At the r2SCAN meta-GGA level, a neutral Co monovacancy in spinel ZnCo2S4 (calculated in a cell of 28 atoms) shows a calculated largest Eg near the Fermi energy of 0.396 eV and a calculated occupied-unoccupied gap of 0.000 eV.